Relaxed structures from a DFT study of an O vacancy near the interface of SiO2 on Si(110)

They can include metastable forms and reference structures, such as a clean host or a free molecule. Learned potentials proposed many of the starting structures, and made any amorphous part.

A reaction's end (H8O72Si152), relaxed in r2SCAN:
232
Lattice="10.8886 0 0 0 11.5491 0 -0.1241 0.8352 31.0585" pbc="T T T"
Si 1.486 4.044 0.485
Si 1.5 0.282 0.594
Si 7.927 2.138 0.625
Si 2.848 5.997 0.649
Si 7.96 6.066 0.631
Si 1.434 7.863 0.647
Si 2.723 9.835 0.695
Si 6.627 0.19 0.832
Si 2.892 2.171 0.762
Si 6.673 4.114 0.84
Si 6.685 8.017 0.845
Si 8.071 9.909 0.794
Si 9.498 2.181 2.432
Si 0.023 4.097 2.416
Si 9.515 6.024 2.445
Si 0.009 0.278 2.479
Si -0.004 7.939 2.538
Si 9.537 9.889 2.616
Si 4.052 6.016 2.68
Si 3.988 9.865 2.688
Si 5.342 0.232 2.762
Si 4.047 2.191 2.782
Si 5.396 4.104 2.774
Si 5.373 7.971 2.762
Si 8.178 2.185 4.45
Si 1.289 0.271 4.498
Si 1.282 4.116 4.462
Si 8.184 6.032 4.455
Si 1.293 7.954 4.527
Si 6.811 0.259 4.579
Si 2.633 2.195 4.614
Si 6.828 4.111 4.595
Si 2.65 6.033 4.553
Si 6.817 7.957 4.592
Si 2.633 9.887 4.578
Si 8.175 9.886 4.555
Si 9.493 2.193 6.42
Si 10.846 4.123 6.42
Si 9.491 6.048 6.428
Si 5.421 0.273 6.487
Si 10.85 0.271 6.451
Si 4.052 2.2 6.495
Si 5.428 4.121 6.491
Si 4.051 6.041 6.461
Si 5.42 7.967 6.492
Si 10.851 7.966 6.473
Si 4.05 9.896 6.473
Si 9.499 9.894 6.496
Si 1.337 0.279 8.379
Si 6.768 0.279 8.417
Si 2.697 2.206 8.413
Si 8.131 2.205 8.358
Si 1.332 4.13 8.355
Si 6.771 4.13 8.416
Si 2.7 6.053 8.393
Si 8.129 6.058 8.364
Si 1.339 7.978 8.398
Si 6.765 7.979 8.425
Si 2.702 9.903 8.412
Si 8.13 9.903 8.417
Si -0.028 0.285 10.309
Si 5.413 0.286 10.347
Si 4.051 2.212 10.341
Si 9.497 2.211 10.283
Si -0.031 4.141 10.283
Si 5.413 4.14 10.342
Si 4.053 6.067 10.328
Si 9.498 6.069 10.286
Si -0.02 7.99 10.334
Si 9.501 9.909 10.338
Si 5.417 7.991 10.359
Si 4.052 9.911 10.353
Si 8.136 2.217 12.211
Si 1.328 4.155 12.214
Si 8.145 6.08 12.217
Si 1.324 11.836 12.247
Si 2.677 2.219 12.251
Si 6.783 4.153 12.256
Si 2.694 6.08 12.251
Si 1.328 8.004 12.284
Si 6.782 8.008 12.29
Si 2.697 9.924 12.289
Si 8.156 9.921 12.28
Si 6.782 11.834 12.267
Si 4.069 2.215 14.147
Si 9.52 2.222 14.11
Si -0.029 4.155 14.135
Si 9.5 6.095 14.138
Si 5.406 4.148 14.174
Si 4.073 6.107 14.166
Si -0.024 8.017 14.231
Si 5.417 8.029 14.226
Si 4.036 9.935 14.247
Si 9.486 9.928 14.238
Si -0.023 11.844 14.182
Si 5.419 11.854 14.196
Si 8.217 2.237 16.044
Si 1.454 4.146 15.966
Si 8.066 6.091 15.997
Si 2.772 2.207 16.089
Si 6.782 4.129 16.079
Si 2.699 6.115 16.067
Si 1.339 11.884 16.112
Si 6.776 11.903 16.127
Si 1.28 8.024 16.216
Si 6.708 8.031 16.209
Si 2.688 9.939 16.217
Si 8.073 9.958 16.152
Si 9.486 5.992 17.82
Si 9.647 2.372 17.94
Si 0.167 4.253 17.861
Si 4.103 2.228 18.048
Si 5.443 4.15 18.033
Si 4.03 6.034 17.996
Si -0.016 11.868 18.047
Si 10.631 8.028 18.068
Si 9.389 10.071 18.093
Si 5.479 11.87 18.106
Si 5.301 7.976 18.173
Si 4.029 10.019 18.208
O 8.555 2.771 19.122
O 8.569 5.537 19.124
H 3.185 2.256 19.227
O 1.016 4.415 19.279
O 6.353 4.163 19.42
O 3.116 6.008 19.366
O 0.913 11.627 19.392
O 8.621 10.385 19.541
O 6.424 11.841 19.468
O 6.131 7.704 19.592
O 3.161 10.287 19.597
Si 7.943 4.16 19.706
Si 1.913 5.376 20.23
Si 0.27 7.944 20.338
Si 1.785 10.673 20.375
Si 7.426 11.023 20.462
H 0.091 1.914 20.743
O 1.036 6.592 20.832
O 1.055 9.292 20.778
H -0.036 2.635 20.865
H 9.844 7.969 21.009
Si 6.13 8.21 21.123
O 6.681 9.73 21.125
O 8.322 4.13 21.249
O 2.494 4.514 21.454
O 4.642 8.23 21.78
O 1.946 11.471 21.759
O 6.991 7.213 22.09
O 4.961 3.964 22.315
O 3.097 2.099 22.376
Si 7.676 0.741 22.517
Si 3.365 3.688 22.507
O 6.606 1.961 22.63
Si 8.748 4.579 22.72
O 9.187 6.143 22.811
Si 2.102 0.974 22.972
O 9.11 1.249 23.083
O 10.006 3.715 23.222
Si 6.098 3.34 23.305
Si 8.103 7.255 23.285
Si 4.459 8.338 23.388
O 0.74 1.667 23.501
O 8.436 8.843 23.468
O 7.386 4.292 23.572
O 7.135 11.184 23.562
Si 10.163 2.222 23.839
O 3.195 9.251 23.76
O 2.966 4.059 24.042
O 4.155 6.856 23.99
O 5.825 8.966 24.018
Si 7.254 9.723 24.193
O 2.731 11.756 24.257
H 0.361 9.23 24.624
O 0.794 10.086 24.616
O 5.357 3.168 24.75
O 7.811 6.81 24.837
Si 2.397 10.249 24.757
Si 3.944 3.752 25.308
O 9.876 2.372 25.444
Si 3.651 6.649 25.522
O 2.039 6.87 25.645
O 7.593 9.925 25.76
O 10.302 7.08 25.87
O 9.053 4.814 26.078
O 4.095 5.186 26.062
Si 8.815 6.415 26.053
O 3.295 2.645 26.275
O 2.871 9.981 26.288
H 6.638 12.243 26.287
O 4.39 7.807 26.362
Si 9.405 3.342 26.66
Si 0.812 6.967 26.693
Si 6.761 10.877 26.792
O 5.312 10.234 26.997
Si 4.075 9.231 27.066
O 8.092 2.754 27.409
O 8.168 6.987 27.418
O 1.401 1.24 27.534
O 0.998 8.25 27.646
Si 2.668 2.228 27.692
O 0.841 5.703 27.672
O 10.504 3.471 27.856
O 7.486 10.87 28.237
O 9.884 11.992 28.331
O 2.173 3.573 28.455
O 9.682 9.393 28.487
O 3.753 1.443 28.606
Si 0.767 4.368 28.551
O 3.838 8.836 28.622
O 7.394 4.925 28.715
Si 0.566 12.072 28.716
Si 7.446 3.327 28.778
Si 7.432 6.523 28.774
O 5.921 7.114 28.849
Si 0.358 9.131 28.823
O 5.919 2.831 28.873
O 1.124 10.559 28.889
Si 8.943 10.782 28.878
Si 4.759 7.948 29.622
Si 4.796 2.026 29.693
O 0.705 1.29 30.141
O 8.308 2.881 30.091
O 0.511 4.744 30.111
O 8.301 6.966 30.083
O 0.479 8.462 30.289
O 3.771 6.94 30.422
O 8.867 10.863 30.487
O 5.519 0.864 30.552
O 5.505 8.961 30.635
H 3.543 10.679 30.614
O 3.985 3.002 30.696
H 5.587 5.004 30.77

A reaction's end (H8O72Si152), relaxed in r2SCAN:
232
Lattice="10.8886 0 0 0 11.5491 0 -0.1241 0.8352 31.0585" pbc="T T T"
Si 1.517 4.148 0.495
Si 1.492 0.352 0.606
Si 7.919 2.179 0.609
Si 7.955 6.101 0.638
Si 2.896 2.24 0.739
Si 2.85 6.099 0.662
Si 1.408 7.94 0.693
Si 2.711 9.9 0.702
Si 6.615 0.233 0.83
Si 6.666 4.154 0.841
Si 8.056 9.955 0.791
Si 6.692 8.057 0.868
Si 9.502 2.214 2.414
Si 0.033 4.128 2.41
Si 9.521 6.049 2.441
Si 0.017 0.316 2.488
Si 10.877 7.972 2.57
Si 9.546 9.926 2.592
Si 4.068 6.058 2.676
Si 3.991 9.899 2.684
Si 5.333 0.271 2.756
Si 4.037 2.228 2.769
Si 5.394 4.133 2.772
Si 5.38 8.007 2.775
Si 8.189 2.197 4.435
Si 8.192 6.04 4.448
Si 1.3 0.283 4.499
Si 1.29 4.127 4.456
Si 2.659 6.042 4.54
Si 1.306 7.964 4.534
Si 8.183 9.904 4.526
Si 6.818 0.275 4.56
Si 2.639 2.209 4.609
Si 6.837 4.12 4.584
Si 6.836 7.971 4.589
Si 2.642 9.898 4.574
Si -0.024 0.262 6.445
Si 9.508 2.182 6.404
Si 10.858 4.112 6.412
Si 4.069 6.027 6.44
Si 9.505 6.036 6.417
Si 5.435 0.264 6.468
Si 4.067 2.19 6.481
Si 5.444 4.107 6.48
Si -0.026 7.955 6.466
Si 5.436 7.954 6.482
Si 4.068 9.884 6.461
Si 9.514 9.885 6.459
Si 8.153 2.17 8.343
Si 1.35 4.095 8.341
Si 1.361 0.245 8.365
Si 6.789 0.247 8.389
Si 2.716 2.174 8.398
Si 6.795 4.094 8.398
Si 2.72 6.016 8.367
Si 8.148 6.023 8.352
Si 1.362 7.941 8.376
Si 6.785 7.944 8.409
Si 2.723 9.868 8.397
Si 8.146 9.869 8.368
Si 4.077 2.158 10.32
Si 9.526 2.152 10.265
Si -0.007 4.083 10.272
Si 5.442 4.08 10.32
Si 4.081 6.003 10.291
Si 9.521 6.01 10.272
Si 0.005 7.929 10.303
Si 5.439 7.93 10.341
Si 4.079 9.855 10.333
Si 9.531 9.851 10.266
Si 0.001 11.777 10.291
Si 5.436 11.781 10.315
Si 2.71 2.142 12.233
Si 8.172 2.136 12.196
Si 1.355 4.072 12.203
Si 6.815 4.063 12.232
Si 2.725 5.991 12.206
Si 8.173 5.995 12.207
Si 1.37 7.918 12.237
Si 8.179 9.838 12.179
Si 1.359 11.762 12.228
Si 6.815 11.756 12.221
Si 6.809 7.924 12.266
Si 2.728 9.845 12.268
Si 4.091 2.103 14.138
Si 9.547 2.123 14.106
Si 0.008 4.046 14.134
Si 5.442 4.034 14.146
Si 4.119 5.988 14.103
Si 9.54 5.99 14.124
Si 9.545 9.819 14.08
Si 5.457 11.752 14.147
Si 0.024 7.906 14.172
Si 5.446 7.919 14.208
Si 4.073 9.839 14.222
Si 0.011 11.749 14.159
Si 8.128 9.815 15.93
Si 8.241 2.13 16.047
Si 1.489 4.003 15.975
Si 2.749 5.961 15.986
Si 8.122 5.976 15.998
Si 2.8 2.053 16.097
Si 6.817 4.026 16.054
Si 1.378 7.879 16.123
Si 1.318 11.747 16.136
Si 6.838 11.767 16.052
Si 6.747 7.912 16.186
Si 2.722 9.83 16.189
Si 9.56 5.84 17.819
Si 9.447 9.748 17.82
Si 0.219 4.079 17.894
Si 4.043 5.904 17.923
Si 4.193 2.076 18.03
Si 9.645 2.238 17.973
Si 5.48 4.038 18.003
Si 10.795 7.838 17.976
Si 5.57 11.702 18.037
Si 10.789 11.687 18.073
Si 5.303 7.843 18.153
Si 4.047 9.914 18.19
O 8.32 9.557 19.019
O 8.638 5.457 19.144
H 3.299 2.081 19.228
O 8.634 2.709 19.201
O 1.049 4.229 19.333
O 3.084 5.903 19.261
O 6.617 11.602 19.325
O 6.397 4.079 19.383
O 0.828 11.489 19.42
O 6.007 7.455 19.615
O 3.16 10.262 19.553
Si 7.975 4.098 19.735
Si 7.56 10.512 20.085
Si 1.952 5.264 20.21
Si 0.342 7.854 20.284
Si 1.793 10.6 20.374
O 1.057 6.479 20.794
O 1.132 9.183 20.786
H 9.888 7.899 20.892
H 8.59 11.199 20.859
O 6.659 9.536 21.006
Si 6.05 8.044 21.114
O 8.238 4.126 21.306
O 2.639 4.506 21.449
H 7.509 1.456 21.515
O 1.969 11.447 21.732
O 4.573 8.169 21.789
O 6.907 7.104 22.136
O 3.093 2.101 22.393
O 5.016 3.916 22.535
Si 3.404 3.674 22.58
Si 8.746 4.614 22.739
O 9.188 6.178 22.806
Si 2.073 0.975 22.937
Si 7.531 1.101 22.93
O 10.004 3.737 23.213
O 7.096 11.127 23.158
Si 8.065 7.254 23.278
O 0.682 1.67 23.397
Si 4.423 8.36 23.394
O 8.398 8.843 23.372
O 9.001 1.313 23.563
O 6.424 1.99 23.692
Si 6.065 3.554 23.731
O 7.436 4.399 23.679
O 3.19 9.309 23.782
Si 10.207 2.307 23.955
O 5.808 8.996 23.961
Si 7.227 9.788 24.02
O 2.909 4.079 24.079
O 4.093 6.903 24.058
O 2.661 11.797 24.26
H 0.359 9.214 24.565
O 0.753 10.088 24.599
O 7.784 6.875 24.844
Si 2.348 10.29 24.765
O 5.329 3.8 25.145
Si 3.758 3.98 25.464
O 10.131 2.582 25.561
Si 3.477 6.842 25.562
O 1.894 7.216 25.576
O 7.578 10.153 25.555
O 10.217 7.254 25.942
O 9.077 4.936 26.127
Si 8.765 6.522 26.084
H 6.615 0.859 26.239
O 3.619 5.387 26.241
O 3.21 2.742 26.327
O 2.803 10.088 26.314
O 4.317 7.933 26.386
Si 9.463 3.483 26.73
Si 0.747 7.116 26.712
Si 6.742 11.015 26.659
O 5.292 10.362 26.835
Si 4.055 9.381 27.057
O 8.122 2.842 27.387
O 8.075 7.077 27.428
O 1.344 1.328 27.592
O 0.894 5.756 27.551
Si 2.617 2.301 27.751
O 0.976 8.296 27.777
O 10.465 3.628 27.998
O 7.461 10.918 28.105
O 9.833 12.064 28.328
O 2.155 3.647 28.535
O 9.639 9.456 28.486
O 3.715 1.493 28.627
Si 0.792 4.519 28.572
O 3.896 9.037 28.631
O 7.325 4.979 28.7
O 5.917 2.837 28.829
Si 7.43 3.38 28.751
Si 7.369 6.577 28.784
Si 8.878 10.846 28.829
Si 0.501 12.149 28.759
O 5.867 7.181 28.863
Si 0.298 9.212 28.898
O 1.064 10.64 28.947
Si 4.744 8.069 29.623
Si 4.796 2.064 29.685
O 8.285 2.941 30.072
O 0.559 4.98 30.107
O 8.265 7 30.081
O 0.624 1.358 30.189
O 3.712 7.083 30.394
O 0.382 8.568 30.375
O 8.755 10.93 30.431
O 5.518 0.899 30.542
H 3.522 10.718 30.614
O 4.012 3.054 30.697
O 5.518 9.032 30.659
H 5.577 5.065 30.773

A reaction's end (H8O72Si152), relaxed in HSE06:
232
Lattice="10.8886 0 0 0 11.5491 0 -0.1241 0.8352 31.0585" pbc="T T T"
Si 1.49 4.039 0.5
Si 1.507 0.277 0.628
Si 7.957 6.065 0.649
Si 7.927 2.141 0.653
Si 2.848 5.996 0.664
Si 1.436 7.862 0.672
Si 2.725 9.831 0.732
Si 2.895 2.169 0.786
Si 8.059 9.91 0.809
Si 6.621 0.195 0.854
Si 6.673 4.115 0.866
Si 6.679 8.014 0.865
Si 0.021 4.097 2.428
Si 0.006 0.277 2.5
Si 9.499 2.181 2.454
Si 9.514 6.023 2.461
Si -0.009 7.939 2.554
Si 9.535 9.889 2.625
Si 4.052 6.014 2.695
Si 3.99 9.864 2.716
Si 5.34 0.232 2.784
Si 4.051 2.193 2.802
Si 5.398 4.106 2.797
Si 5.371 7.969 2.781
Si 1.288 0.271 4.513
Si 8.179 2.186 4.465
Si 1.281 4.117 4.472
Si 8.184 6.032 4.468
Si 1.292 7.954 4.538
Si 6.814 0.26 4.593
Si 2.631 2.197 4.626
Si 6.831 4.113 4.612
Si 2.648 6.034 4.563
Si 6.82 7.957 4.605
Si 2.63 9.887 4.597
Si 8.175 9.886 4.565
Si 9.495 2.195 6.429
Si 10.846 4.125 6.427
Si 9.493 6.049 6.436
Si 5.42 0.275 6.495
Si 10.849 0.273 6.461
Si 4.052 2.202 6.502
Si 5.426 4.123 6.501
Si 4.052 6.043 6.467
Si 5.42 7.969 6.5
Si 10.851 7.968 6.481
Si 4.051 9.897 6.484
Si 9.5 9.895 6.502
Si 1.339 0.28 8.383
Si 6.769 0.282 8.421
Si 2.697 2.208 8.415
Si 8.13 2.207 8.362
Si 1.334 4.132 8.357
Si 6.772 4.133 8.42
Si 2.7 6.055 8.395
Si 8.128 6.06 8.366
Si 1.341 7.98 8.4
Si 6.766 7.981 8.429
Si 2.703 9.905 8.417
Si 8.129 9.905 8.419
Si -0.028 0.288 10.308
Si 5.414 0.289 10.346
Si 4.052 2.215 10.338
Si 9.499 2.214 10.281
Si -0.031 4.144 10.281
Si 5.412 4.143 10.34
Si 4.054 6.069 10.326
Si 9.5 6.072 10.283
Si -0.02 7.992 10.331
Si 9.502 9.912 10.336
Si 5.418 7.993 10.36
Si 4.054 9.914 10.353
Si 2.675 2.222 12.243
Si 8.136 2.221 12.204
Si 1.33 4.159 12.208
Si 6.784 4.156 12.248
Si 2.694 6.083 12.245
Si 8.146 6.083 12.209
Si 1.326 11.838 12.24
Si 1.33 8.007 12.276
Si 6.784 8.01 12.286
Si 2.698 9.926 12.284
Si 8.156 9.923 12.274
Si 6.784 11.836 12.261
Si 4.071 2.217 14.132
Si 9.524 2.224 14.096
Si -0.028 4.159 14.124
Si 9.504 6.099 14.124
Si 5.404 4.152 14.159
Si 4.074 6.111 14.155
Si -0.023 8.02 14.218
Si 5.419 8.032 14.22
Si 4.037 9.937 14.237
Si 9.488 9.929 14.227
Si -0.022 11.845 14.17
Si 5.42 11.856 14.185
Si 1.46 4.148 15.949
Si 8.22 2.238 16.026
Si 8.066 6.095 15.976
Si 2.775 2.208 16.069
Si 6.79 4.13 16.052
Si 2.698 6.119 16.052
Si 8.074 9.959 16.137
Si 1.342 11.887 16.095
Si 6.78 11.904 16.11
Si 1.278 8.027 16.201
Si 6.708 8.033 16.202
Si 2.686 9.94 16.2
Si 0.172 4.258 17.841
Si 9.488 5.993 17.795
Si 9.652 2.378 17.915
Si 4.114 2.229 18.018
Si 5.453 4.149 17.998
Si 4.035 6.026 17.975
Si 10.623 8.033 18.047
Si -0.014 11.874 18.027
Si 9.387 10.08 18.077
Si 5.481 11.866 18.087
Si 5.293 7.977 18.165
Si 4.024 10.023 18.188
O 8.567 2.777 19.097
O 8.574 5.535 19.095
H 3.202 2.265 19.197
O 1.013 4.418 19.26
O 3.133 5.971 19.347
O 6.362 4.16 19.381
O 0.912 11.639 19.371
O 8.621 10.403 19.521
O 6.415 11.83 19.452
O 6.109 7.706 19.588
O 3.156 10.304 19.573
Si 7.947 4.162 19.677
Si 1.918 5.369 20.21
Si 0.278 7.945 20.312
Si 1.78 10.682 20.352
Si 7.421 11.021 20.445
H 0.098 1.918 20.696
O 1.057 9.298 20.736
O 1.059 6.602 20.794
H -0.052 2.628 20.855
H 9.861 7.962 20.998
Si 6.131 8.209 21.119
O 6.693 9.722 21.105
O 8.317 4.134 21.221
O 2.476 4.514 21.447
O 1.925 11.466 21.744
O 4.65 8.236 21.787
O 6.992 7.215 22.086
O 4.933 3.936 22.3
O 3.05 2.096 22.36
Si 7.655 0.728 22.511
Si 3.338 3.677 22.498
O 6.587 1.946 22.626
Si 8.723 4.569 22.698
O 9.17 6.128 22.801
Si 2.068 0.966 22.96
O 9.079 1.232 23.098
O 9.968 3.695 23.211
Si 6.074 3.326 23.289
Si 8.099 7.246 23.285
Si 4.465 8.338 23.392
O 0.703 1.648 23.493
O 7.355 4.288 23.536
O 8.438 8.831 23.466
O 7.109 11.161 23.538
Si 10.133 2.21 23.841
O 3.218 9.27 23.761
O 2.952 4.046 24.034
O 4.132 6.864 23.991
O 5.838 8.938 24.027
Si 7.257 9.712 24.185
O 2.708 11.759 24.245
H 0.395 9.198 24.623
O 0.81 10.059 24.626
O 5.341 3.163 24.737
O 7.823 6.802 24.838
Si 2.408 10.252 24.758
Si 3.931 3.746 25.298
O 9.861 2.376 25.446
Si 3.636 6.648 25.522
O 2.028 6.867 25.661
O 7.609 9.935 25.743
O 10.298 7.067 25.9
O 4.083 5.181 26.044
O 9.038 4.808 26.089
Si 8.809 6.409 26.066
O 3.288 2.646 26.275
O 2.898 9.99 26.284
H 6.633 12.24 26.279
O 4.378 7.797 26.367
Si 9.405 3.343 26.67
Si 0.809 6.967 26.717
Si 6.776 10.875 26.781
O 5.338 10.212 26.992
Si 4.09 9.226 27.066
O 8.106 2.756 27.442
O 8.153 6.976 27.428
O 1.417 1.238 27.568
Si 2.679 2.234 27.7
O 0.852 5.716 27.705
O 0.994 8.255 27.662
O 10.519 3.484 27.848
O 7.51 10.876 28.218
O 9.903 11.989 28.365
O 2.182 3.579 28.454
O 9.692 9.396 28.518
O 3.776 1.464 28.607
Si 0.778 4.37 28.561
O 3.859 8.84 28.623
O 7.399 4.924 28.741
Si 0.583 12.066 28.747
Si 7.458 3.33 28.809
Si 7.428 6.52 28.792
Si 0.366 9.132 28.846
O 5.934 2.837 28.909
O 5.918 7.104 28.869
O 1.137 10.554 28.912
Si 8.949 10.785 28.892
Si 4.761 7.946 29.634
Si 4.801 2.037 29.713
O 8.315 2.893 30.125
O 0.526 4.728 30.124
O 8.292 6.965 30.101
O 0.722 1.274 30.173
O 0.491 8.467 30.31
O 3.762 6.952 30.434
O 8.834 10.864 30.495
O 5.513 0.875 30.578
O 3.976 3.001 30.712
O 5.506 8.95 30.653
H 3.548 10.675 30.653
H 5.584 5 30.8

A reaction's end (H8O72Si152), relaxed in HSE06:
232
Lattice="10.8886 0 0 0 11.5491 0 -0.1241 0.8352 31.0585" pbc="T T T"
Si 1.523 4.148 0.521
Si 1.5 0.35 0.643
Si 7.92 2.185 0.641
Si 2.856 6.1 0.684
Si 7.951 6.104 0.656
Si 1.414 7.94 0.716
Si 2.715 9.898 0.737
Si 2.9 2.241 0.767
Si 8.043 9.958 0.807
Si 6.609 0.241 0.854
Si 6.667 4.156 0.869
Si 6.685 8.057 0.886
Si 9.503 2.215 2.44
Si 0.031 4.13 2.427
Si 0.014 0.316 2.512
Si 9.52 6.05 2.457
Si 10.873 7.973 2.583
Si 9.544 9.927 2.602
Si 4.071 6.059 2.697
Si 3.994 9.899 2.713
Si 5.332 0.273 2.78
Si 4.042 2.231 2.792
Si 5.397 4.136 2.797
Si 5.379 8.008 2.795
Si 1.3 0.283 4.515
Si 8.189 2.198 4.452
Si 1.288 4.128 4.468
Si 8.193 6.04 4.46
Si 1.304 7.964 4.544
Si 8.183 9.904 4.537
Si 6.821 0.275 4.575
Si 2.636 2.21 4.622
Si 6.84 4.121 4.603
Si 2.656 6.043 4.553
Si 6.838 7.971 4.602
Si 2.639 9.898 4.594
Si 9.509 2.183 6.414
Si 10.856 4.113 6.42
Si 4.069 6.027 6.447
Si 9.506 6.037 6.425
Si -0.026 0.262 6.455
Si 5.433 0.264 6.476
Si 4.067 2.19 6.487
Si 5.441 4.108 6.489
Si 5.435 7.954 6.489
Si 10.861 7.955 6.473
Si 4.069 9.884 6.471
Si 9.515 9.885 6.465
Si 8.15 2.17 8.346
Si 1.351 4.096 8.343
Si 1.362 0.245 8.369
Si 6.788 0.247 8.392
Si 2.715 2.174 8.4
Si 6.794 4.094 8.402
Si 2.719 6.016 8.369
Si 8.146 6.023 8.353
Si 1.363 7.941 8.378
Si 6.785 7.944 8.412
Si 2.722 9.868 8.402
Si 8.143 9.869 8.369
Si 4.076 2.158 10.317
Si 9.526 2.152 10.262
Si -0.009 4.084 10.268
Si 5.439 4.08 10.317
Si 4.081 6.003 10.29
Si 9.521 6.01 10.267
Si 0.003 7.929 10.299
Si 5.437 7.93 10.34
Si 4.08 9.854 10.332
Si 9.531 9.851 10.261
Si -0.002 11.777 10.288
Si 5.434 11.781 10.313
Si 2.705 2.141 12.222
Si 8.169 2.136 12.187
Si 1.354 4.073 12.194
Si 6.815 4.064 12.222
Si 2.722 5.992 12.199
Si 8.171 5.996 12.196
Si 1.369 7.918 12.228
Si 8.178 9.837 12.17
Si 1.358 11.761 12.219
Si 6.815 11.755 12.214
Si 6.809 7.924 12.261
Si 2.726 9.844 12.261
Si 4.09 2.102 14.119
Si 9.547 2.122 14.091
Si 0.005 4.047 14.121
Si 5.437 4.034 14.129
Si 4.118 5.989 14.091
Si 9.539 5.991 14.108
Si 9.544 9.818 14.068
Si 0.008 11.748 14.144
Si 5.454 11.752 14.133
Si 0.022 7.906 14.158
Si 5.443 7.919 14.198
Si 4.072 9.838 14.21
Si 8.12 9.814 15.911
Si 8.238 2.129 16.024
Si 1.493 4.003 15.952
Si 6.819 4.025 16.025
Si 2.749 5.962 15.972
Si 8.114 5.978 15.973
Si 6.834 11.767 16.034
Si 2.801 2.053 16.073
Si 1.374 7.878 16.105
Si 1.321 11.748 16.113
Si 6.739 7.912 16.176
Si 2.716 9.829 16.17
Si 9.556 5.836 17.786
Si 9.445 9.755 17.794
Si 9.647 2.239 17.943
Si 0.218 4.081 17.865
Si 4.049 5.895 17.907
Si 10.781 7.839 17.947
Si 4.197 2.076 17.998
Si 5.489 4.032 17.971
Si 5.561 11.697 18.015
Si 10.79 11.691 18.041
Si 5.292 7.845 18.145
Si 4.033 9.916 18.17
O 8.328 9.574 18.997
O 8.638 5.446 19.108
H 3.306 2.089 19.195
O 8.647 2.704 19.176
O 3.099 5.865 19.246
O 6.408 4.064 19.346
O 1.039 4.234 19.305
O 6.598 11.592 19.305
O 0.818 11.498 19.393
O 3.145 10.275 19.528
O 5.991 7.468 19.609
Si 7.981 4.09 19.704
Si 7.557 10.517 20.062
Si 1.947 5.257 20.185
Si 0.337 7.853 20.252
Si 1.776 10.607 20.348
O 1.118 9.188 20.742
O 1.069 6.488 20.751
H 8.58 11.218 20.831
H 9.89 7.884 20.874
O 6.675 9.534 20.989
Si 6.055 8.05 21.108
O 8.244 4.125 21.273
O 2.602 4.502 21.44
H 7.602 1.447 21.533
O 1.931 11.441 21.716
O 4.585 8.183 21.791
O 6.908 7.111 22.131
O 3.038 2.096 22.368
O 4.974 3.889 22.509
Si 3.364 3.662 22.564
Si 8.718 4.598 22.72
O 9.169 6.157 22.8
Si 2.033 0.965 22.923
Si 7.544 1.082 22.944
O 7.103 11.108 23.146
O 9.955 3.706 23.216
Si 8.061 7.241 23.281
O 0.646 1.653 23.399
Si 4.431 8.366 23.393
O 8.404 8.826 23.378
O 6.4 1.97 23.646
O 7.39 4.39 23.632
O 8.976 1.29 23.654
Si 6.031 3.529 23.694
O 3.209 9.325 23.78
Si 10.187 2.297 23.983
O 5.82 8.985 23.965
Si 7.236 9.777 24.018
O 2.884 4.063 24.066
O 4.078 6.916 24.052
O 2.643 11.799 24.241
H 0.394 9.19 24.566
O 0.772 10.068 24.615
O 7.793 6.862 24.848
Si 2.363 10.294 24.765
O 5.303 3.765 25.111
Si 3.74 3.968 25.444
O 7.587 10.154 25.547
O 10.146 2.601 25.583
Si 3.469 6.84 25.555
O 1.887 7.21 25.588
O 10.216 7.239 25.97
O 9.06 4.931 26.144
Si 8.761 6.516 26.099
H 6.606 0.847 26.238
O 3.622 5.379 26.211
O 3.191 2.746 26.327
O 2.839 10.101 26.307
O 4.309 7.922 26.388
Si 0.748 7.122 26.732
Si 6.757 11.006 26.659
Si 9.47 3.492 26.755
O 5.322 10.332 26.854
Si 4.07 9.37 27.06
O 8.141 2.844 27.427
O 8.063 7.07 27.44
O 1.357 1.331 27.632
O 0.913 5.78 27.59
Si 2.624 2.314 27.763
O 0.975 8.315 27.778
O 10.477 3.655 28.011
O 7.492 10.924 28.093
O 9.853 12.064 28.368
O 2.164 3.66 28.541
O 9.653 9.462 28.522
O 3.738 1.522 28.629
Si 0.806 4.532 28.592
O 3.907 9.025 28.633
O 7.337 4.981 28.729
Si 7.447 3.386 28.787
Si 7.368 6.577 28.803
Si 8.889 10.85 28.849
Si 0.518 12.148 28.795
O 5.935 2.847 28.869
O 5.866 7.17 28.884
Si 0.313 9.217 28.917
O 1.081 10.641 28.975
Si 4.744 8.064 29.637
Si 4.802 2.08 29.707
O 8.295 2.956 30.111
O 0.577 4.976 30.131
O 8.256 7.004 30.101
O 0.641 1.349 30.225
O 3.71 7.089 30.414
O 0.411 8.566 30.387
O 8.726 10.932 30.444
O 5.511 0.915 30.57
O 4.004 3.059 30.716
O 5.518 9.023 30.674
H 3.527 10.718 30.651
H 5.577 5.06 30.802
